Computed values

1. monoclinic Pd4 Pt2 Sn1 [C2/m, #12], 119Sn Mössbauer resonance: r2SCAN meta-GGA isomeric shift of Sn referred to CaSnO3 or SnO2 1.36 mm/s, nuclear quadrupole splitting of Sn 0.17 mm/s, principal EFG component Vzz at the Sn site -1.98 ×10²¹ V/m², ηQ(Sn) 0.30
2. Rh3Ir2Pt4 [C2/m]: r2SCAN meta-GGA N(EF) including spin-orbit coupling 1.38 per eV per atom, cohesive energy with SOC 5.46 eV atom⁻¹
3. Ta2VTe4 [C2/m]: HSE06 hybrid DFT computed energy band gap 0.0 eV
4. C3H12F3N [Pnma]: r2SCAN+rVV10 principal EFG component Vzz at the N site -2.82 ×10²¹ V/m², ηQ(N) 0.06, N quadrupolar coupling magnitude 1.39 MHz, maximum nitrogen nuclear quadrupole resonance (NQR) frequency 1.07 MHz
5. rhombohedral Pt1 S8 Sn3 [R-3m, #166]: GW (G0W0 from r2SCAN) computed energy band gap 2.1 eV
6. monoclinic Mg1 Na1 O2 Rb1 [C2/c, #15]: r2SCAN meta-GGA avg. Bader charge (Rb) 0.79 e, avg. Bader charge (Na) 0.84 e, avg. Bader charge (Mg) 1.70 e, avg. Bader charge (O) -1.67 e
7. V2Mo2Al [C2/m]: r2SCAN meta-GGA magnetic moment per atom 0.0 μ_B/atom
8. triclinic Ac2 Ag1 Ir1 O8 [P-1, #2]: r2SCAN meta-GGA N(EF) including spin-orbit coupling 0.10 per eV per atom
9. ScMg5Pd4 [P4/mmm]: r2SCAN meta-GGA bulk modulus B0 83 GPa
10. orthorhombic Cs2 Na1 Sb2 Y1 [Ibam, #72]: r2SCAN+rVV10 per-atom electron population of the occupied Cs(5p) states 6.0, cesium 5p band centre (filled states only, valence band top at zero) -9.46 eV, per-atom electron population of the occupied Y(4d) states 1.9, per-atom electron population of the occupied Sb(5s) states 1.7, antimony 5s band centre (filled states only, valence band top at zero) -7.83 eV, per-atom electron population of the occupied Sb(5p) states 4.4
11. monoclinic As1 Cd2 P3 Sn2 [C2, #5]: r2SCAN+rVV10 bulk modulus B0 65 GPa
12. cubic Al1 Fe1 Rh1 Ta1 [F-43m, #216]: r2SCAN meta-GGA largest spin magnetic moment in an atom-centered sphere 1.81 Bohr magnetons
13. HfFe4Ir [F-43m]: r2SCAN meta-GGA computed energy band gap 0.0 eV
14. orthorhombic Rh1 Ti1 [Cmmm, #65]: r2SCAN meta-GGA abs. cross section per particle volume (small sphere in water, 400–700 nm) 11 μm²/μm³, abs. cross section per particle volume (small sphere in water, 700–1350 nm) 4.2 μm²/μm³
15. tetragonal Au4 Ge1 La2 Si3 [P-4m2, #115]: r2SCAN meta-GGA bulk resistivity times mean free path along the axis where the product is largest 36.5 ×10⁻¹⁶ Ω m²
16. monoclinic Au2 La2 Y3 [C2/m, #12]: r2SCAN meta-GGA single-crystal elastic constant C11 79.3 GPa, single-crystal elastic constant C12 37.1 GPa, single-crystal elastic constant C13 41.5 GPa, single-crystal elastic constant C22 75.5 GPa, single-crystal elastic constant C23 35.3 GPa, single-crystal elastic constant C33 74.7 GPa
17. delafossite KCeS2: r2SCAN+rVV10 mean K Bader volume 21.2 Å3, mean Ce Bader volume 20.6 Å3, mean S Bader volume 34.9 Å3
18. hexagonal Zn2 Zr1 [P6/mmm, #191]: r2SCAN meta-GGA interband ε2 at 0.5 eV 15, interband ε2 at 0.75 eV 17, interband ε2 at 1 eV 22, interband ε2 at 1.25 eV 20, interband ε2 at 1.5 eV 22, interband ε2 at 2 eV 14
19. Fr2P2S6 [Immm]: r2SCAN+rVV10 principal EFG component Vzz at the Fr site 10.1 ×10²¹ V/m², ηQ(Fr) 0.64, principal EFG component Vzz at the P site -5.10 ×10²¹ V/m², ηQ(P) 0.46
20. triclinic C12H12N2O8S [P-1, #2]: r2SCAN+rVV10 electron DOS mass mde 7.0 mₑ, effective DOS Nc (T = 300 K) 4.7e+20 cm⁻³, energy offset of the second conduction band from the first 0.11 eV, hole DOS effective mass 17 mₑ, effective density of states for holes at T = 300 K 1.7e+21 cm⁻³, energy separation ΔE to the next valence band 0.07 eV
21. Na2Cu(NO3)4 [P21/c]: r2SCAN+U magnetic moment per atom 0.1 μ_B/atom
22. Sr2VF6 [P21/c]: r2SCAN+U shear modulus 21.1 GPa, Young's modulus E 53.9 GPa, lateral contraction ratio ν 0.28, mass per unit volume 4.17 g/cm³, bulk modulus B 33.7 GPa, A^U 1.7
23. orthorhombic Al4 Co1 Sc1 [Cmcm, #63]: r2SCAN meta-GGA heat of formation -0.4 eV atom⁻¹
24. tetragonal Ca1 Mg1 Y1 [P4/nmm, #129]: r2SCAN meta-GGA per-atom electron population of the occupied Y(4d) states 2.3, band center ε_4d − EF of occupied Y states -1.00 eV